When CaMg2Ir (Cmcm) is calculated with r²SCAN, the cell parameter a is 4.242 Å, the b is 10.35 Å, the lattice parameter c is 8.025 Å, the theoretical density is 5.296 g/cm³, the average nearest-neighbour interatomic distance is 2.782 Å and the shortest interatomic contact is 2.708 Å.

When the (110) face of BaMg3Ga2 (C2/m, No. 12) (8.8 Å thick film) is calculated with MACE-MPA-0 (machine-learned potential), the specific surface energy is 0.7 J m-2.

We ran SevenNet-0 (machine-learned potential) on Al substituting for Ti (site 1 of 2) in Ti2VMoC4 (R3m) (1 in 8) (remark: doubtful: the cells may differ in a second way, such as a distortion that only some of them made, so their differences needn't come from the stated change) and found that its energy of substitution is 2.6 eV.

When nickel replacing palladium in TiPdTe4 (P-3m1, No. 164) (sublattice concentration 1/4) is calculated with r2SCAN+rVV10, the N(E) within ~0.4 eV of E_F is 0.604 states/eV per atom.

When Zr2SnPt3Se6Te6 (Cm) is calculated with rVV10, the mean separation ⟨d⟩ between platinum and its 6 closest neighbors is 2.640 Å and the mean separation ⟨d⟩ between tin and its 6 closest neighbors is 2.791 Å.

When Sr4SiGeO8 (Pc, No. 7) is calculated with MS0, the calculated E_g is 4.7 eV.

We ran HISS on a neutral vacancy on the silicon sublattice (site 2 of 3) in Ca2CoPt3Si4 (P-4m2, No. 115) (supercell of 30 atoms) (remark: doubtful: the cells may be in different spin or electronic states, so their differences needn't come from the stated change) and found that its N(E) within ~0.4 eV of E_F is 0.347 states/eV per atom, its spin polarization ratio near the Fermi energy is 3.68 %, its net spin magnetization integrated over the cell is 5.25 μ_B and its largest local magnetic moment (spin contribution) is 1.842 μ_B.

When La2YLuO4Te2 (Amm2, No. 38) is calculated with B3PW91, the calculated E_g is 2.6 eV.